First-principles data

We ran GGA-PBE on the (10-10) surface of HfZr2N3 (space group P-3m1) (11.0 Å film) and found that its density of states within about 0.2 eV of the Fermi level is 0.361 states/eV per atom. When Ga_Al in Rh3Al (space group P6_3/mmc, No. 194) (1 of 6 replaced) is calculated with rSCAN, the density of states within about 0.4 eV of the Fermi level is 0.844 states/eV per atom. When the Pt2Si3 (0001) surface (space group P6_3/mmc, No. 194) (6.0 Å thick film) is calculated with GGA-PBE, the work function is 4.2 eV. When a free-standing 2D crystal of BiSbSeTe2 (space group C2/m, No. 12) (thickness 1 layer) is calculated with PET-MAD-S 1.6+D3(BJ) (machine-learned potential), the formation energy is -0.2 eV/atom. When the In2GaAs3 (100) surface (space group I-4m2, No. 119) (6.2 Å thick film) is calculated with rev-vdW-DF2, the electron affinity is 4.8 eV. We ran GGA-PBE on the beta-silver telluride (010) surface (space group P2_1/c, No. 14) (9.1 Å thick film) and found that its mean distance to the nearest neighbour is 2.785 Å, its distance between the film's outermost nuclei is 8.533 Å and its shortest distance between two atoms is 2.739 Å. We ran optB86b-vdW on the monoclinic indium tantalate (001) surface (10.3 Å thick film) (remark: doubtful: it includes the strain energy of another functional's geometry) and found that its surface energy is 1.6 J/m2. When neutral Au_i in ScAu3 (space group P6_3/mmc, No. 194) (24-atom supercell) is calculated with GGA-PBE, the density of states within about 0.4 eV of the Fermi level is 0.490 states/eV per atom. When MgSnCdZnO4 (space group Pmmm, No. 47) is calculated with GGA-PBEsol, the volume is 12 Å³/atom. We ran GGA-PBE on the CoFe (100) surface (space group Cmmm, No. 65) (9.9 Å thick film) and found that its work function is 4.0 eV. When Pd2GeSi (space group Pmn2_1, No. 31) is calculated with GGA-PBEsol, the density of states within about 0.2 eV of the Fermi level is 0.289 states/eV per atom. We ran GGA-PBEsol on neutral v_O (site 1 of 7) in Mg4Zn3O7 (space group Cm, No. 8) (28-atom supercell, elemental reference states) and found that its formation energy is 4.5 eV.